Simulation summary

compound; system; theory; remark; result
amorphous oxide of Ga and Zn in the atomic ratio 1:2; "Zn atom (bonded to 4 O; 3.89 Å from the defect) at an O vacancy (charge 0; the missing O was bonded to 1 Ga and 3 Zn; nearest metals Zn at 1.4 Å, Ga at 1.7 Å, Zn at 2.5 Å, Zn at 2.7 Å and Zn at 2.8 Å)"; HSE06 on r2SCAN geometries; "such values missed their lab check; a learned potential made the glass"; C_Q (e²qQ/h) of ⁶⁷Zn -20.2 MHz
amorphous oxide of In and Zn in the atomic ratio 1:2; "Zn atom (neighbours O at 1.92, 1.93 and 1.95 Å; H at 1.68 Å; nearest metal In at 2.99 Å; 1.68 Å from the defect) at an O vacancy holding two H (charge 0; as two H on metals; the missing O was bonded to 2 In and 1 Zn; nearest metals Zn at 1.8 Å, In at 1.9 Å, In at 2.4 Å, In at 3.1 Å and Zn at 3.6 Å)"; r²SCAN; "such values missed their lab check; a learned potential made the glass"; "C_Q (e²qQ/h) of ⁶⁷Zn 15.0 MHz; EFG asymmetry parameter η 0.74"
amorphous In-Zn oxide (In:Zn = 2:1); Zn atom (bonded to 4 O at 1.91 to 2.03 Å), defect-free, quenched sample 6; r²SCAN; "such values missed their lab check; a learned potential made the glass; the sign means little, as η is near 1"; "C_Q (e²qQ/h) of ⁶⁷Zn -17.1 MHz; EFG asymmetry parameter η 0.99"
amorphous In-Ga-Zn oxide (In:Ga:Zn = 1:3:6); Zn atom (bonded to 5 O at 2.03 to 2.24 Å), defect-free, quenched sample 7; HSE06 on r2SCAN geometries; "such values missed their lab check; a learned potential made the glass"; C_Q (e²qQ/h) of ⁶⁷Zn 17.8 MHz
amorphous multicomponent oxide with In, Ga and Zn cations in a mole ratio of 2:1:3; Zn atom (bonded to 4 O at 1.93 to 2.27 Å), sample 6, generated by quenching, no defect introduced; HSE06 on r2SCAN geometries; "such values missed their lab check; a learned potential made the glass"; C_Q (e²qQ/h) of ⁶⁷Zn 27.0 MHz
amorphous oxide of In and Zn in the atomic ratio 1:5; "Zn atom (bonded to 4 O; 2.90 Å from the defect) at interstitial H (charge -1; as a hydroxyl; nearest metals Zn at 2.3 Å, Zn at 2.3 Å, Zn at 2.6 Å, In at 2.6 Å and In at 2.6 Å)"; LAK on r2SCAN geometries; "such values missed their lab check; a learned potential made the glass; metals trap two of the electrons, and in HSE06 such forms are almost never as stable as charge +1"; C_Q (e²qQ/h) of ⁶⁷Zn -8.5 MHz
amorphous Ga-Zn oxide (Ga:Zn = 1:5); "Zn atom (bonded to 4 O; 3.92 Å from the defect) at an O vacancy (charge 0; the missing O was bonded to 1 Ga and 3 Zn; nearest metals Zn at 1.4 Å, Zn at 1.8 Å, Zn at 1.9 Å, Ga at 3.0 Å and Zn at 3.4 Å)"; r²SCAN; "such values missed their lab check; a learned potential made the glass; includes a lasting rearrangement of the glass"; "C_Q (e²qQ/h) of ⁶⁷Zn 19.3 MHz; EFG asymmetry parameter η 0.63"
amorphous Ga-Zn oxide (Ga:Zn = 1:1); "Zn atom (bonded to 4 O; 3.81 Å from the defect) at an O vacancy holding one H (charge +1; as H on metal; the missing O was bonded to 3 Ga; nearest metals Ga at 1.9 Å, Ga at 2.4 Å, Ga at 2.8 Å, Zn at 2.9 Å and Zn at 3.4 Å)"; HSE06 on r2SCAN geometries; "such values missed their lab check; a learned potential made the glass"; C_Q (e²qQ/h) of ⁶⁷Zn -31.2 MHz